Simulation summary

Crystal  Symmetry  Case  Theory  Calculated bandgap [eV]  experimental value
NiCu3  I4/mmm  (100) slab, 8.9-Å-thick slab  r2SCAN-L  0.00  bulk Cu0.75Ni0.25 (alloy, Fm-3m): band gap 0 eV (metallic, no gap)
ordered Hf2.5Ti0.5ZrO  I4/mmm  -  DFT (r2SCAN)  0.00  -
Sc3BiTe2  Immm  (001) slab, 6.2-Å-thick slab  DFT (PBEsol)  0.00  -
YAgSe2  P-421m  (100) surface, 13.2 Å film  hybrid DFT (HSE06)  2.26  -
K2MgGeS4  C2  -  hybrid DFT (HSE06)  4.14  -
CsHS2O7  P-1  -  HISS+SOC  8.47  -
Ni3B  I-42m  -  DFT (r2SCAN)  0.00  Ni3B (Pnma): band gap 0 eV (a metal, no gap)
FeRu3Ga2  Amm2  -  hybrid DFT (HSE06)  0.00  -